DFT results

RPBE//rev-vdW-DF2 run on Si3H8* + F* → SiH3SiH2SiH2* + HF* step on Si-terminated WSi2(112) (tetragonal phase) at 14.5 nm⁻² F precoverage, supercell area of 1.24 nm² (remark: the layer has a lower arrangement that the search missed; the surface itself rearranges; the layer rearranges into a lower form than its reference; may include a further rebuilding of the surface) finished: change in transition-state energy from the clean surface, with both energies relative to the gas = 1.99 eV
ωB97M-V/SMD//B3LYP-D4 run on aqueous cleavage of the Sn-O bond of Sn(CH3)(OH)2-OSn(OH)2CH3 (a cluster model of a tin-oxo resist) by F⁻, extra explicit waters: 3, etchant: 1 M, path: new group binds to the metal first (remark: this method missed its lab check; includes the metal's uptake of water; the metal may hold too few waters; forms with a further bridge, which can be much lower, were left out) finished: G_rel of the reactant complex (RC) at 25 °C, with the infinitely separated reactants set to zero = -4.6 kJ mol⁻¹, ΔG(isolated reactants → transition state 2) for cleavage of the Sn–O bond at 25 °C = -3.9 kJ mol⁻¹, Gibbs free energy of the product complex relative to the separated reactants at 25 °C = -15.7 kJ mol⁻¹
a collision-limit estimate on ωB97M(2)//PBE0-D3(BJ) run on gas-phase reaction LaCp2(NiPr2) → LaCp2 + NiPr2 (remark: not checked against measurements) finished: upper-bound log10 k(p→∞) at 200 °C, with k in s⁻¹ = -17.9, upper-bound log10 k(p→∞) at 300 °C, with k in s⁻¹ = -11.1, upper-bound log10 k(p→∞) at 400 °C, with k in s⁻¹ = -6.3
HSE06//r²SCAN+rVV10 run on germanium (100)-(2×1) with a single hydrogen on each dimer atom, after 3.1 H per nm² are replaced by fluorine, reaction H(surface) + 1/2 F2(g) → F(surface) + 1/2 H2(g), 1.28 nm² supercell (remark: r2SCAN+rVV10 missed its lab check on metals) finished: mean reaction energy between zero coverage and this coverage = -3.08 eV
HISS run on zinc-blende GaP in F-43m, vacancy of P, net spin 1 μB at charge 0 and 0 μB at charge -1 (remark: one charge is never the lowest (negative U); such values missed their lab check) finished: vertical luminescence energy for conduction-band electron capture, initial defect charge 0 = 0.31 eV, vertical optical transition energy for electron ionization at q = -1 = 1.85 eV, Eem^vert (h⁺ capture, initial q = -1) = 0.69 eV, vertical hole photoionization energy of the defect in charge state 0 = 2.23 eV
RPBE on r²SCAN geometries run on P on Zr's site in amorphous Cu50Zr50, mean over sites (remark: not checked against measurements; a learned potential made the glass; only 1 site gave a value) finished: substitutional formation energy referenced to bulk P and bulk Zr = -0.55 eV
PBEsol on r²SCAN geometries run on hexagonal MoP in P-6m2, silicon diffusing by the vacancy mechanism, on the P sublattice, in a pair with one P vacancy (remark: not checked against measurements) finished: vacancy–solute binding energy, positive for attraction = -0.02 eV
r²SCAN+rVV10 run on single adatom of Mg at a step of type A (square microfacet) on Zn(0001) (remark: this method missed its lab check on metal adatoms) finished: energy change on adsorbing a free atom at the step's foot (negative if bound) = -1.820 eV
optB88-vdW//rev-vdW-DF2 run on CH2CH2OH* on dmbd-precovered Ru(0001) (1.3 dmbd/nm²), 1.59 nm² cell, dmbd: 2,3-dimethylbutadiene (remark: the same calculation in rev-vdW-DF2 missed its lab check on clean surfaces) finished: energy of formation from CH4(g), H2O(g) and H2(g) = 1.35 eV
r2SCAN meta-GGA run on tetragonal MoSi2 in I4/mmm, cleavage fracture on a (001) plane decorated with Al_Mo substitutional defects, C11b structure, 2.44 Al per nm² or 1 per 4 primitive cells of the plane, charge-neutral cell, cleaved between atomic planes 1.33 Å apart, Si-terminated on both sides finished: rigid decohesion energy at an opening of 2.2 Å = 4.013 J/m^2, decohesion energy for complete rigid separation = 4.333 J/m^2
r²SCAN-D4//ωB97X-D3(BJ) run on gas-phase ion-pair formation e⁻ + SbMe2(OiPr) → SbMe(OiPr)⁺ + CH3⁻ + e⁻ (remark: not checked against measurements) finished: thermochemical reaction threshold ΔE(0 K) = 9.45 eV
harmonic transition-state theory on RPBE//rev-vdW-DF2 run on dissociation of adsorbed SiH2I2 into SiH2I* and I* on the Co/Si-terminated (100) surface of CoSi at an EtCp precoverage of 1.9 nm⁻², supercell area of 1.56 nm² (remark: the barrier may be too low, as DFT didn't follow the whole path) finished: log10 of the reverse rate constant in s⁻¹ at 300 °C, per site at unit coverages = 0.5, log10(sr) at 300 °C, with sr the reactive sticking coefficient without blocking by the layer = -4.0
B2GP-PLYP-D3(BJ)//ωB97X-D3(BJ) run on cleavage of the Cr(CO)4–C2H4 bond in gas-phase Cr(C2H4)(CO)4 (remark: not checked against measurements) finished: ΔE_diss(0 K) = 1.58 eV
ωB97M-V/SMD//B3LYP-D4 run on third transition state for Si–N bond breaking in aqueous silicon nitride etching by H2O with the aid of H2SO4 (cluster model SiF3-NHSiH3), 3 further explicit waters, etchant at 1 mol/L, its parts already together, associative path; at this point: Si-O forms and H transfer finished: Wiberg bond index of the Si–N bond to the leaving group = 0.47, charge of the central Si in Knizia's intrinsic atomic orbital scheme = 2.00 e, leaving N atom charge (IAO) = -0.94 e, WBI of the forming Si–O bond = 0.05
LAK on r²SCAN geometries run on bulk AlAs (F-43m) in which 3.12% of the aluminum sites are occupied by germanium (impurity density 6.8×10²⁰ cm⁻³), neutral dopants arranged periodically, fixed undoped r2SCAN cell, without spin-orbit interaction (remark: not checked against measurements; one dopant per cell can't show mixed charge states) finished: number of free carriers each dopant contributes to the host bands = 0.00
r2SCAN meta-GGA run on layered hexagonal (held flat) AlN with Li on 16.7% of the cation sites and P on 16.7% of the cation sites, stress-free, one quasi-random Al32Li8P8N48 cell (remark: not checked against measurements) finished: a-axis lattice constant = 3.280 angstrom, cell parameter c = 4.110 angstrom
r²SCAN+rVV10//rev-vdW-DF2 run on SiH3Cl adsorbate on delta-Ni2Si(100) indexed with b < a < c, Ni termination, precovered with PF3 at 2.9 nm⁻², supercell area of 1.05 nm² (remark: the same calculation in rev-vdW-DF2 missed its lab check on clean surfaces; an adsorbed state may be short-lived; it may split as it lands) finished: adsorbate binding energy (negative = attractive) = -1.83 eV, coverage-induced change in adsorption energy from the clean surface (positive if weaker) = 0.29 eV
PBEsol ΔSCF on r²SCAN+rVV10 geometries run on Si(100)(2×1) with 0.5 ML NH2 and 0.5 ML H paired on each dimer, with NH2 confined to one side of the row, surface Si atom (bonded to N and 2 Si, and to O of the adsorbate; 1.6 Å below the adsorbate-free surface's top heavy atom) beside reacted CO2 (inserted into a surface Si-Si bond), at a coverage of 0.85/nm² (remark: other products may be lower) finished: Si 2p3/2 BE (vs. E_vac of the adsorbate-free surface, one-point calibration to experiment) = 104.75 eV, Si 2p3/2 BE shift from the substrate signal = 1.37 eV
DFT (PBEsol) run on cubic TiN in Fm-3m, random distribution of B on the N sublattice, N-site fraction 24%, overall site fraction 12.0/100 finished: typical nearest-neighbour B–B separation = 3.01 angstrom, typical shortest B–N distance for each B atom = 3.01 angstrom, typical shortest B–Ti distance for each B atom = 2.14 angstrom, typical nearest-neighbour N–N separation = 2.98 angstrom, typical shortest N–Ti distance for each N atom = 2.11 angstrom, typical nearest-neighbour Ti–Ti separation = 2.97 angstrom
RPBE at r²SCAN's lattice run on zinc-blende CdTe in F-43m, vacancy of Cd next to interstitial H, charge +1, Cs symmetry, local vibrational mode: the highest of 3 found about its light atoms, mainly a stretch of Te-H finished: harmonic wavenumber for a supercell of 64 lattice sites with single-k-point sampling = 1995 1/cm
r2SCAN meta-GGA run on amorphous 10:1:1 indium-gallium-zinc oxide, In atom (bonded to 6 O; 3.38 Å from the defect) at an O vacancy holding one H (charge -1; as H on metal; the missing O was bonded to 4 In; nearest metals In at 2.0 Å, In at 2.4 Å, Zn at 2.6 Å, In at 2.8 Å and In at 2.8 Å) (remark: such values missed their lab check, which had only other elements; a learned potential made the glass; it may ionize in a larger cell; metals trap two of the electrons, and in HSE06 such forms are almost never as stable as charge +1; includes a lasting rearrangement of the glass) finished: ¹¹⁵In NMR quadrupolar coupling parameter C_Q = -253 MHz, quadrupole asymmetry parameter η = 0.67
r2SCAN meta-GGA run on initially bare Mo(100), then modified (added F: 2.5 per nm²), recoil ejection of Mo from the surface, kick along the outward normal to the Mo atom, which has 9 Mo-Mo and 1 Mo-F bonds to the surface and lies 1.70 Å below the highest atom, 0.79 nm² cell at 0 K (remark: this method missed its lab check on differences between elements' cohesive energies) finished: ΔE for removal of neutral Mo to infinity (all atoms frozen) = 7.15 eV
optB88-vdW//rev-vdW-DF2 run on reaction Ru(CO)5(g) + Al(CH3)3(g) → RuAl(s) + 3/2 C2H6(g) + 5 CO(g) (remark: this method missed its lab check, putting depositions too far uphill) finished: electronic reaction energy ΔEr = 1.28 eV, free energy change of the reaction at 200 °C, 1 bar of each gas = -1.47 eV, free energy change of the reaction at 300 °C, 1 bar of each gas = -2.01 eV, free energy change of the reaction at 400 °C, 1 bar of each gas = -2.53 eV
TASK run on a Ga vacancy near the interface of HfO2 on GaN(0001), 4.2 Å into the GaN from interface 2, the N face, (000-1), of GaN against HfO2, at a site bonded to 4 N (remark: one site in one model; the defect moves or rebonds away from this site; includes a wider rearrangement of the stack; not converged with the cell's size; the same calculation in HSE06 missed its lab check) finished: U_eff (q = +3) = 1.57 eV